DFT results

We ran r²SCAN on a Σ5(210) grain boundary in Cu with O in hole 1 and found that its volume expansion per unit boundary area is 0.703 Å and its RA is 1.255 fΩ m².
We ran r²SCAN on a Σ9(114) grain boundary in Cu with S in hole 1 and found that its volume expansion per unit boundary area is 0.837 Å and its RA is 0.483 fΩ m².
When a (10$\bar{1}$3) ruthenium grain boundary doped with O interstitially in void 1 and substitutionally on the tightly packed Ru site is calculated with r²SCAN, the volume expansion per unit boundary area is 0.963 Å and the RA is 0.675 fΩ m².
When the C-doped Mo Σ13(134) GB (interstitial site 1) is calculated with r²SCAN, the volume expansion per unit boundary area is 0.299 Å and the RA is 0.823 fΩ m².
When the co-doped Mo Σ13(320) GB (O_Mo at the open site, S_Mo at the tight site) is calculated with r²SCAN, the volume expansion per unit boundary area is 0.950 Å and the RA is 1.043 fΩ m².
When a Σ5(210) grain boundary in Rh with B in hole 1 and Si for its tight atom is calculated with r²SCAN, the volume expansion per unit boundary area is 1.23 Å and the RA is 0.897 fΩ m².
When a Σ3(111) grain boundary in Mo with its roomy atom taken out, in a 2-fold cell is calculated with r²SCAN, the volume expansion per unit boundary area is 0.294 Å and the RA is 0.874 fΩ m².
We ran r²SCAN on the P-doped Rh Σ13(134) GB (interstitial site 1) and found that its volume expansion per unit boundary area is 0.529 Å and its RA is 0.497 fΩ m².
We ran r²SCAN on a (10$\bar{1}$4) grain boundary in Ru with a vacancy at the expanded site and found that its volume expansion per unit boundary area is 0.704 Å and its RA is 0.665 fΩ m².
When the Co Σ5(310) GB with interstitial P (site 2) and substitutional N (large-volume site) is calculated with r²SCAN, the volume expansion per unit boundary area is 1.13 Å and the RA is 1.390 fΩ m².
When a Σ13(320) grain boundary in Cu with C in hole 1 and O in hole 3 and C for its roomy atom is calculated with r²SCAN, the volume expansion per unit boundary area is 1.54 Å and the RA is 1.804 fΩ m².
We ran r²SCAN on a Σ3(111) grain boundary in Cu with C in hole 1, in a 2-fold cell and found that its volume expansion per unit boundary area is 0.538 Å and its RA is 0.617 fΩ m².